Simulation summary

According to r2SCAN+rVV10//rev-vdW-DF2, the NH* + O* -> OH* + N* step on the Ru(0001) slab (remark: the same calculation in rev-vdW-DF2 missed its lab check) has a barrier height from the separately adsorbed reactants of 1.83 eV. At the optB88-vdW//rev-vdW-DF2 level, the reaction MoCp2Cl2* + O* → MoCpCl2* + cyclo[CH(O)CHCHCHCH]* on Mo(110) (remark: the same calculation in rev-vdW-DF2 missed its lab check; the barrier may be far too high, as the path may not begin at the reactant's lowest pose; only an estimate, as no saddle converged; further bonds break past the saddle) shows a barrier height from the separately adsorbed reactants of 0.94 eV. At the rev-vdW-DF2 level, the reaction Me-amd* + N2H4* → HMe-amd* + NH2NH* on Rh(111) (HMe-amd: N,N'-dimethylacetamidine, Me-amd: N,N'-dimethylacetamidinate) (remark: this method missed its lab check) shows a barrier height from the separately adsorbed reactants of 0.48 eV. According to optB88-vdW//rev-vdW-DF2, the surface reaction Ir(C2H5)Cl2(ads) + H(ads) → IrCl2(ads) + C2H6(ads) on Ir(111) (remark: the same calculation in rev-vdW-DF2 missed its lab check) has a barrier height from the separately adsorbed reactants of 0.69 eV. At the optB88-vdW//rev-vdW-DF2 level, the reaction Al(CH3)3Cl* + TiCpCl2* → Ti(CH3)CpCl2* + Al(CH3)2Cl* on Al-terminated Al3Ti(110) (remark: the same calculation in rev-vdW-DF2 missed its lab check; only an estimate, as no saddle converged) shows a barrier height from the separately adsorbed reactants of 1.41 eV.